crystal; case; method; remark; energy of mixing from YNbSe6 and ScNbSe6 as such sheets [meV/atom]
YScNb₂Se₁₂; ultrathin sheet; MS2; doubtful: it includes the strain energy of another functional's geometry; 1.569